DFT results

Co (single atom) / free-standing 1L h-BN with tetravacancy (1 N + 3 adjacent atoms missing), adsorbed state, 68-atom supercell of the sheet | r2SCAN+rVV10 | HOMO energy relative to the vacuum level on the atom's side: -6.00 eV | bottom empty electronic level, measured from the vacuum level on the side where the atom sits: -4.93 eV
one In atom on free-standing monolayer h-BN with a six-atom hole (one ring) whose 6 rim atoms each carry one H, where it lands, in a periodic sheet of 72 atoms | HSE06+rVV10 on r2SCAN+rVV10 geometries | HOMO energy relative to the vacuum level on the atom's side: -3.47 eV | bottom empty electronic level, measured from the vacuum level on the side where the atom sits: -2.03 eV
single Al atom on unsupported 1H-phase WSe$_2$ monolayer with one substitutional O at an upper-face Se site, at its adsorption site for approach from above, sheet supercell of 81 atoms | HSE06+rVV10 on r2SCAN+rVV10 geometries (remark: the spin state depends on the k-mesh) | HOMO energy relative to the vacuum level on the atom's side: -3.82 eV | bottom empty electronic level, measured from the vacuum level on the side where the atom sits: -3.53 eV
single Ir atom on free-standing ML 1T-PtSe$_2$ with a top-bottom Se vacancy pair at the shortest possible separation, adsorbed state, 46-atom supercell of the sheet | r2SCAN+rVV10 | HOMO energy relative to the vacuum level on the atom's side: -5.45 eV | bottom empty electronic level, measured from the vacuum level on the side where the atom sits: -4.73 eV
one Ag atom on free-standing monolayer 1T-SnS2 with one S vacancy in the upper face, where it lands from above, in a periodic sheet of 47 atoms | HSE06+rVV10 on r2SCAN+rVV10 geometries | HOMO energy relative to the vacuum level on the atom's side: -5.43 eV | bottom empty electronic level, measured from the vacuum level on the side where the atom sits: -4.92 eV
single Zn atom on S-deficient freestanding monolayer 1H-WS$_2$, two neighbouring S atoms removed from the top surface, at its adsorption site for approach from above, sheet supercell of 79 atoms | r2SCAN+rVV10 | HOMO energy relative to the vacuum level on the atom's side: -5.21 eV | bottom empty electronic level, measured from the vacuum level on the side where the atom sits: -4.64 eV
single Bi atom on free-standing monolayer 1H-MoS$_2$ with a V_MoS6 vacancy complex (one Mo and its six S neighbours missing), adsorbed state, 74-atom supercell of the sheet | r2SCAN+rVV10 | HOMO energy relative to the vacuum level on the atom's side: -5.64 eV | bottom empty electronic level, measured from the vacuum level on the side where the atom sits: -5.47 eV
one lithium atom on an unsupported InSe monolayer with one selenium vacancy on the upper side, at its adsorption site for approach from above, sheet supercell of 63 atoms | r2SCAN+rVV10 | HOMO energy relative to the vacuum level on the atom's side: -4.53 eV | bottom empty electronic level, measured from the vacuum level on the side where the atom sits: -4.05 eV
one Ca atom on defect-free freestanding single-layer 1T-SnS$_2$, adsorbed state, 48-atom supercell of the sheet | r2SCAN+rVV10 | HOMO energy relative to the vacuum level on the atom's side: -5.11 eV | bottom empty electronic level, measured from the vacuum level on the side where the atom sits: -4.24 eV
one Co atom on free-standing single-layer 1T-PtSe$_2$ with one Pt atom removed, at its adsorption site for approach from above, sheet supercell of 47 atoms | HSE06+rVV10 on r2SCAN+rVV10 geometries (remark: the spin state depends on the k-mesh) | HOMO energy relative to the vacuum level on the atom's side: -4.99 eV | bottom empty electronic level, measured from the vacuum level on the side where the atom sits: -4.43 eV
one K atom on a freestanding ML h-BN membrane with a single N-site vacancy (V_N), at its adsorption site for approach from above, sheet supercell of 71 atoms | HSE06+rVV10 on r2SCAN+rVV10 geometries | HOMO energy relative to the vacuum level on the atom's side: -3.01 eV | bottom empty electronic level, measured from the vacuum level on the side where the atom sits: -1.26 eV
single Sb atom on free-standing ML 1T-ZrS$_2$ with a top-bottom S vacancy pair at the shortest possible separation, adsorbed state, 46-atom supercell of the sheet | HSE06+rVV10 on r2SCAN+rVV10 geometries (remark: the spin state depends on the k-mesh) | HOMO energy relative to the vacuum level on the atom's side: -5.39 eV | bottom empty electronic level, measured from the vacuum level on the side where the atom sits: -5.04 eV
one Au atom on free-standing monolayer 1H-MoS2 with a 21.8° tilt boundary of pentagons and heptagons, with Mo-Mo bonds, where it lands, in a periodic sheet of 120 atoms | HSE06+rVV10 on r2SCAN+rVV10 geometries (remark: the cell has a second, opposite boundary) | HOMO energy relative to the vacuum level on the atom's side: -5.66 eV | bottom empty electronic level, measured from the vacuum level on the side where the atom sits: -5.04 eV
single Ag atom on free-standing ML 1H-WS$_2$ with one empty S column, adsorbed state, 79-atom supercell of the sheet | r2SCAN+rVV10 | HOMO energy relative to the vacuum level on the atom's side: -4.70 eV | bottom empty electronic level, measured from the vacuum level on the side where the atom sits: -4.26 eV
individual Hf atom on a free-standing 1H-MoSe$_2$ membrane with a defect cut from its upper face by removing one Mo and three Se atoms bonded to it, at its adsorption site for approach from above, sheet supercell of 77 atoms | HSE06+rVV10 on r2SCAN+rVV10 geometries | HOMO energy relative to the vacuum level on the atom's side: -5.77 eV | bottom empty electronic level, measured from the vacuum level on the side where the atom sits: -4.99 eV
one Y atom on free-standing monolayer h-BN with a four-atom hole (one B and its three neighbours), where it lands, in a periodic sheet of 68 atoms | r2SCAN+rVV10 | HOMO energy relative to the vacuum level on the atom's side: -3.23 eV | bottom empty electronic level, measured from the vacuum level on the side where the atom sits: -2.42 eV